Calculated properties

Task: estimate the r²SCAN+rVV10 result for Ta2Mo2O11 (R-3m).
Answer: strength per volume of all the infrared lines between 770 and 1250 cm⁻¹ 20.45 km/mol per Å³